Calculated properties

At the GGA-PBE level, monoclinic Na2ZnTe2 (P21/c) shows a d_avg (Te site to first-shell neighbours) of 2.708 Å.
At the rev-vdW-DF2 level, monoclinic FeC2N2Te2 (C2/m) shows a d_avg (Te site to first-shell neighbours) of 2.073 Å.
According to GGA-PBE, monoclinic HfGeSiTe6 (P2) has a d_avg (Te site to first-shell neighbours) of 2.630 Å.
According to GGA-PBE, monoclinic FeCo2Te4 (C2/m) has a d_avg (Te site to first-shell neighbours) of 2.596 Å.
At the r2SCAN+D3(BJ) level, monoclinic VTe4 (C2/c) shows a d_avg (Te site to first-shell neighbours) of 2.687 Å.
At the GGA-PBEsol level, monoclinic InGaTe3 (C2/m) shows a d_avg (Te site to first-shell neighbours) of 2.844 Å.
At the GGA-PBEsol level, Mg2GeO2Te2 (Cm) shows a d_avg (Te site to first-shell neighbours) of 2.637 Å.
According to LDA, a two-dimensional crystal of CuC2N2Te2 (remark: doubtful) has a d_avg (Te site to first-shell neighbours) of 2.010 Å.
According to r2SCAN+rVV10, PbGe3Te4 (Pm) has a d_avg (Te site to first-shell neighbours) of 2.838 Å.